First-principles data

When Agᵢ in CuAu-I GaAlAs₂ (atomically ordered alloy) is calculated with r²SCAN with HSE06 band edges (remark: a lower state may be missing; the guest may have taken a host atom's site), the minimum stable charge q_min is -1 e.

We ran HSE06 on Re_Si in α-quartz SiO₂ (P3₂21) (remark: a charge may not be stable; a further charge may be stable) and found that its minimum stable charge q_min is -3 e.

When Li_W in 2H-WSe₂ (P6₃/mmc) is calculated with r²SCAN+rVV10 with HSE06 band edges, the minimum stable charge q_min is -2 e.

We ran DD-RSH-CAM on Pt_C in cubic diamond (C) (remark: a charge may not be stable) and found that its minimum stable charge q_min is -2 e.

When B_Ge in alpha-quartz GeO₂ is calculated with HSE06 (remark: not checked against measurements), the minimum stable charge q_min is -1 e.

When Bᵢ in In₃AlAs₄ (P4̄3m) (atomically ordered alloy) is calculated with DD-RSH-CAM (remark: a lower state may be missing; this method missed its lab check), the minimum stable charge q_min is 0.00 e.

When interstitial Ni in wurtzite AlN (P63mc) is calculated with r²SCAN with HSE06 band edges (remark: a lower state may be missing; a charge may not be stable; a further charge may be stable), the minimum stable charge q_min is -2 e.

We ran DD-RSH-CAM on Ta on Al's site in GaAl7N8 (Cm) (an ordered alloy, on the 4b site with 4 N neighbours at a mean 1.89 Å) (remark: a charge may not be stable) and found that its minimum stable charge q_min is -2 e.

When Zn_Y in cubic Y₂O₃ (Wyckoff position 24d, coordinated by 6 O at an average distance of 2.28 Å) is calculated with HSE06 (remark: the carriers may be the host's own; a charge may not be stable; a further charge may be stable; not checked against measurements), the minimum stable charge q_min is -3 e.

We ran r²SCAN with HSE06 band edges on Ag_Sc in ScAl₇N₈ (Cm) (atomically ordered alloy) and found that its minimum stable charge q_min is -2 e.

When H_As in zinc-blende InAs (F4̄3m) is calculated with r²SCAN+rVV10 with HSE06 band edges (remark: a charge may not be stable; a further charge may be stable; this method missed its lab check), the minimum stable charge q_min is 0.00 e.

When interstitial Al in gamma-InSe (R3m) is calculated with HSE06 (remark: a lower state may be missing; a further charge may be stable; this method missed its lab check), the minimum stable charge q_min is 0.00 e.

When P_O in alpha-Al₂O₃ (R3̄c) is calculated with DD-RSH-CAM (remark: this method missed its lab check), the minimum stable charge q_min is -1 e.

When Sn_P in zinc-blende AlP is calculated with DD-RSH-CAM (remark: this method missed its lab check), the minimum stable charge q_min is -1 e.

When Ga_W in 2H-WS₂ (P6₃/mmc) is calculated with r²SCAN+rVV10 with HSE06 band edges (remark: this method missed its lab check), the minimum stable charge q_min is -2 e.

We ran r²SCAN with HSE06 band edges on Nb_Ge in diamond-cubic Ge (Fd3̄m) (remark: a charge may not be stable; a further charge may be stable; this method missed its lab check) and found that its minimum stable charge q_min is -2 e.

When Tiᵢ in cubic ZnSe is calculated with DD-RSH-CAM (remark: a lower state may be missing; a further charge may be stable; this method missed its lab check), the minimum stable charge q_min is 0.00 e.

When interstitial Fe in HfZrO4 (P-1) (an ordered alloy) is calculated with r²SCAN with HSE06 band edges (remark: a lower state may be missing; a charge may not be stable; the carriers may be the host's own; a further charge may be stable), the minimum stable charge q_min is -2 e.

We ran r²SCAN with HSE06 band edges on Li_Ge in GeSi₃ (P4̄m2) (atomically ordered alloy) (remark: a charge may not be stable; a further charge may be stable; this method missed its lab check) and found that its minimum stable charge q_min is -2 e.

We ran r²SCAN+rVV10 with HSE06 band edges on Ga_Sb in tellurantimony (Sb₂Te₃) (remark: a further charge may be stable; a charge may not be stable; this method missed its lab check) and found that its minimum stable charge q_min is -2 e.

We ran HSE06 on Ru on Ti's site in Pb2ZrTiO6 (R3m) (remark: a charge may not be stable; the carriers may be the host's own) and found that its minimum stable charge q_min is -4 e.

When As_Al in YAl₃N₄ (Cm) (ordered alloy, Wyckoff position 2a, coordinated by 4 N at an average distance of 1.96 Å) is calculated with r²SCAN with HSE06 band edges (remark: a charge may not be stable), the minimum stable charge q_min is -3 e.

We ran DD-RSH-CAM on interstitial W in ferroelectric LiTaO3 (R3c) (remark: a lower state may be missing; a further charge may be stable; this method missed its lab check) and found that its minimum stable charge q_min is 0.00 e.

We ran r²SCAN+rVV10 with HSE06 band edges on Cᵢ in Ge₄Se₃S (P1̄) (atomically ordered alloy) (remark: a lower state may be missing) and found that its minimum stable charge q_min is -2 e.